Calculated properties

With r2SCAN shifted to the HSE06 gap, we obtain for Cu2ZrTeSeS (#12) a refractive index at 589 nm in a direction 25° from the a axis of 3.69, an index of refraction for b-polarized light (589 nm) of 3.90 and a n at 589 nm along the indicatrix axis 19° from the crystallographic c axis of 4.60.
Calculations on GeTa3S6 (#193) with r2SCAN meta-GGA yield a nearest-neighbour bond length d(Ta–S) of 2.47 Å and a nearest-neighbour bond length d(Ge–S) of 2.68 Å.
With r2SCAN meta-GGA, we obtain for CaLaS2 (#123) a Ca 3d partial density of states at the Fermi level per eV per Ca atom of 0.26, a La 5d partial density of states at the Fermi level per eV per La atom of 0.69, a La 4f partial density of states at the Fermi level per eV per La atom of 0.14 and a S 3p partial density of states at the Fermi level per eV per S atom of 0.035.
Calculations on Ba2PbIrO6 (#12) with r2SCAN shifted to the HSE06 gap yield a calculated offset of the absorption onset above the band gap of 0.11 eV, a direct absorption onset at α = 10 μm⁻¹ of 1.29 eV, an absorption coefficient at 589 nm from direct transitions of 8.9 per μm and a maximum theoretical PV efficiency for a 0.5-micrometer-thick absorber (direct absorption only) of 27.4 %.
Calculations on GeTeSe (#11) with r2SCAN+rVV10 yield a solar absorptance at zero transmittance of 51 %, a daylight transmittance of a 10 nm film of 27 %, an energy width ΔE of the hyperbolic window of 0.00 eV and an absorptive part ε2 of the interband dielectric function averaged from 800 to 2500 nm of 25.
Calculations on Nb4V3Mo4 (#12) with r2SCAN meta-GGA yield a spectral reflectance R(λ) at 450 nm of 59 %, a spectral reflectance R(λ) at 550 nm of 62 %, a spectral reflectance R(λ) at 633 nm of 62 % and a spectral reflectance R(λ) at 650 nm of 62 %.
Calculations on C5H6AgN3O3 (P1) with r2SCAN+rVV10 yield an E above hull of 424 meV per atom, an atomisation energy per atom of 4.52 eV/atom and a ρ of 2.46 g/cm^3.
Calculations on Sr2CaIrO6 (#225) with r2SCAN meta-GGA yield a per-atom electron population of the occupied Ir(5d) states of 5.9, a normalized first moment of the occupied Ir 5d projected density of states about the VBM of -5.38 eV, a per-atom electron population of the occupied O(2p) states of 5.1 and a normalized first moment of the occupied O 2p projected density of states about the VBM of -2.82 eV.
With r2SCAN+rVV10, we obtain for C16H12F3NO4S (#2) a zz component of the N electric-field-gradient tensor in its principal axis system of -10.2 ×10²¹ V/m², a N quadrupolar asymmetry parameter ηQ of 0.11, a magnitude of CQ(N) of 5.06 MHz, a highest nuclear quadrupole resonance frequency of nitrogen of 3.94 MHz, a zz component of the S electric-field-gradient tensor in its principal axis system of 7.91 ×10²¹ V/m² and a S quadrupolar asymmetry parameter ηQ of 0.21.
With r2SCAN meta-GGA, we obtain for CsAc2F7 (#65) an energy separation between the two highest valence bands of 0.02 eV.
Calculations on Sc2Se (#63) with r2SCAN meta-GGA yield an unscreened plasma energy of the conduction electrons of 2.43 eV, a lowest principal unscreened plasma frequency of 1.57 eV, a lowest volume plasmon energy Ep of 16.38 eV, a solar absorptance at zero transmittance of 57 %, a daylight transmittance of a 10 nm film of 38 % and an energy width ΔE of the hyperbolic window of 0.00 eV.
Calculations on Ba2FeSbO6 (#225) with HSE06 hybrid DFT yield a magnitude of the largest Fe magnetic moment within atomic spheres of 4.07 Bohr magnetons.